Simulation summary

LDA predicts that a bilayer of GaSe-type Ga2SSe (S-Ga-Ga-Se from the bottom) on SnS2 sliding from AbC AbbA to AbC BccB stacking (site letters run upward, cations lowercase and anions uppercase, layers constrained to equal in-plane lattice constants) (remark: not checked against measurements) has a peak interlayer shear stress (out of AbC AbbA stacking) of 407 MPa. r2SCAN+rVV10 predicts that a bilayer of GaSe-type GaInSe2 (Se-Ga-In-Se from the bottom) sliding from AbbA BccB to AbbA CaaC stacking (bottom-up stacking notation, uppercase anions) (remark: not checked against measurements; the shear stress is rough) has a peak interlayer shear stress (out of AbbA BccB stacking) of 283 MPa. r2SCAN+rVV10 predicts that an antiparallel bilayer of H-WTe2 on SnS2 sliding from AbC AcA to AbC BaB stacking (site letters run upward, cations lowercase and anions uppercase, layers constrained to equal in-plane lattice constants) (remark: not checked against measurements; rough, as the gap is nearly or fully closed) has a peak interlayer shear stress (out of AbC AcA stacking) of 544 MPa. r2SCAN+rVV10 predicts that an antiparallel bilayer of CdI2-type ZnI2 sliding from AbC AcB to AbC BaC stacking (sites lettered from the bottom, anions in capitals) (remark: not checked against measurements; rough, as the fitted sliding curve is poor; the shear stress is rough) has a maximum shear stress along the interlayer sliding path of 211 MPa. r2SCAN+rVV10 predicts that a bilayer of GaSe-type Ga2SeTe (Se-Ga-Ga-Te from the bottom) on SnSe2 sliding from AbC AccA to AbC BaaB stacking (site letters run upward, cations lowercase and anions uppercase, layers constrained to equal in-plane lattice constants) (remark: not checked against measurements; the shear stress is rough) has a peak shear stress between the layers when sliding away from AbC AccA stacking of 273 MPa. r2SCAN+rVV10 predicts that parallel-aligned 2L GaS under interlayer sliding from AbbA-BccB to AbbA-CaaC stacking (P_⊥ = 1 GPa, sites bottom → top, anions uppercase) (remark: not checked against measurements; the shear stress is rough) has a maximum shear stress along the interlayer sliding path of 456 MPa. optB86b-vdW predicts that an antiparallel PtS₂ bilayer undergoing an interlayer translation from the AbC AcB to the AbC BaC registry (under -2% biaxial strain, stacking listed bottom to top, anions in uppercase) (remark: not checked against measurements) has a maximum shear stress along the interlayer sliding path of 529 MPa.